DFT results

With PBEsol+DMFT, we obtain for Ag_Cu (site 1 of 3) in CoCu6 (R-3m) (16.7% Ag) a largest lasting moment of a d shell in the paramagnet of 1.054 μB and a largest instantaneous moment of a d shell of 1.672 μB. With PBEsol, we obtain for the ErH3O3(0001) surface (P6_3/m) (5.2 Å film) (remark: not the ground state) a net magnetic moment of 0.4 μB/atom. With TPSS, we obtain for neutral Nb_Sc in Sc2NbB6 (P6/mmm) (27-atom cell) a density of states within about 0.4 eV of the Fermi level of 0.118 states/eV per atom. With PET-OMat-S+D3(BJ) (machine-learned potential), we obtain for neutral V_Pt in pyrite-type PtP2 (Pa-3) (24-atom cell, P-rich) a formation energy of 4.0 eV. Calculations on the WMo2Si6(001) surface (Fmmm) (6.8 Å film) with PBEsol yield a work function of 4.3 eV. Calculations on the TaCo3(100) surface (I4/mmm) (5.4 Å film) with HISS yield a calculated band gap of 0.0 eV. With PBEsol, we obtain for the Y3Sc7(100) surface (C2/m) (8.3 Å film) a density of states within about 0.2 eV of the Fermi level of 2.020 states/eV per atom. Calculations on neutral V_Si in Ge11Si (C2) (48-atom cell, Si-rich) with HSE06 (remark: doubtful: it includes the strain energy of another functional's geometry) yield a formation energy of 3.4 eV. Calculations on neutral V_Si (site 6 of 8) in Si2CGe (Cm) (48-atom cell, from the pure elements) with SOGGA (remark: doubtful: it includes the strain energy of another functional's geometry) yield a formation energy of 3.2 eV. With AM05, we obtain for the (110) surface of Sc4PtIn3 (P4/mmm) (4.6 Å film) a calculated band gap of 0.0 eV. With r²SCAN+SOC, we obtain for O_N (site 3 of 8) in TaNbN2 (P3m1) (3.12% O) a density of states within about 0.4 eV of the Fermi level of 0.148 states/eV per atom. Calculations on Ba2UMnS6 (Fm-3m) with r2SCAN yield a bulk modulus of 62 GPa. Calculations on Rb substituting for Ba (14-fold site) in Ba5Au2Bi (Fmmm) (1 in 20) with HSE06 yield a calculated gap between filled and empty levels of 0.000 eV. With r2SCAN, we obtain for the TiVGe(001) surface (Pnma) (4.0 Å film) a density of states within about 0.2 eV of the Fermi level of 1.311 states/eV per atom. With LDA, we obtain for a neutral Mo vacancy (site 2 of 2) in TiMoSiC3 (P3m1) (48-atom cell) a density of states within about 0.4 eV of the Fermi level of 0.282 states/eV per atom. With PET-OMat-S (machine-learned potential), we obtain for neutral Si_Pd in Pd2Ni3GeSi3 (Amm2) (36-atom cell, from the pure elements) a formation energy of 2.0 eV. With r²SCAN-L, we obtain for Rh substituting for Al in NiAs-type AlP (P63/mmc) (1 in 24) a density of states within about 0.4 eV of the Fermi level of 0.149 states/eV per atom. Calculations on the BaAu2GaAl(100) surface (I-4m2) (6.7 Å film) with HSE06 yield a density of states within about 0.2 eV of the Fermi level of 0.424 states/eV per atom. Calculations on Ru_Nb in bcc Nb (1 in 32) with HSE06 yield a density of states within about 0.4 eV of the Fermi level of 1.126 states/eV per atom. With PBEsol, we obtain for Sn_Si in HfGe2Si3N8 (R-3m) (1 in 6) a calculated widest gap near the Fermi level of 0.963 eV and a calculated gap between filled and empty levels of 0.963 eV. With r2SCAN, we obtain for chalcopyrite ZnGeAs2 (I-42d) a lattice constant a of 5.680 Å and a lattice constant c of 11.18 Å. In experiments on it, a = 5.672, c = 11.153 Å (chalcopyrite, 298 K). Calculations on neutral V_S (site 3 of 3) in HgZn3S3Te (Cm) (32-atom cell) with r2SCAN yield a mean outward shift of the defect site's first shell of neighbours of -0.135 Å and a largest shift of a host atom of 1.252 Å. With PBEsol, we obtain for neutral V_Ta (site 1 of 2) in ZrTa2C3 (C2/c) (36-atom cell, from the pure elements) a formation energy of 5.7 eV. With r²SCAN+rVV10, we obtain for the KZn4P3(11-20) surface (R-3m) (8.0 Å film) an ionization energy of 4.4 eV.